Calculated properties

- Ca2SiO4 (C2/c), (001) surface, 8.9 Å film: MACE-MPA-0 (machine-learned potential) γ$_{surf}$ 0.7 J m-2